First-principles data

| crystal | space group | method | volume [Å³ per atom] |
|---|---|---|---|
| Ge5Se4S | Cm | r2SCAN+rVV10 | 22.5 |
| Ta3VMn8 | P3m1 | DFT-r2SCAN | 13.7 |